Computed values

Crystal & Symmetry & Case & Functional & Remark & Result \\
\hline
InGa$_{3}$Sb$_{3}$As & P3m1 & - & PBEsol & - & B$_{0}$ 51 GPa \\
Nb$_{2}$C & Pnma & ε$_{biax}$ = +1.5% in the (001) plane & PBEsol & - & DOS near E$_{F}$ (about ±0.4 eV) 0.477 states/eV per atom; E$_{strain}$ 8.600 meV/atom; average in-plane normal stress (+ tensile, − compressive) 6.901 GPa \\
MgCd$_{2}$Zn$_{3}$O$_{6}$ & Cm & - & MACE-MPA-0 (machine-learned potential) & - & B$_{0}$ 105 GPa \\
GeSSe & - & sheet & optB88-vdW & doubtful & E$_{vac}$ − E$_{CBM}$ 5.99 eV \\
BaMg2Bi2 & P-3m1 & +1.2% uniaxial strain along [0001] & GLLB-SC & - & calculated minimum direct band gap 1.604 eV \\
MnZnO$_{2}$ & Pmc2$_{1}$ & -3% equibiaxial strain in (001), other strain components zero & optB88-vdW & - & maximum atom-resolved spin moment 4.479 μB; E$_{strain}$ 21.52 meV/atom; average in-plane normal stress (+ tensile, − compressive) -9.517 GPa \\
Ba$_{3}$HfPb$_{2}$O$_{9}$ & P4/mmm & - & PBEsol & doubtful & DOS near E$_{F}$ (about ±0.4 eV) 0.050 states/eV per atom \\
Co$_{3}$Ni$_{4}$Ge$_{4}$ & P3m1 & ε$_{biax}$ = +0.5% in the (11$\bar{2}$0) plane & PBEsol & - & lattice strain Δd/d$_{0}$ of the (11$\bar{2}$0) planes -0.482 % \\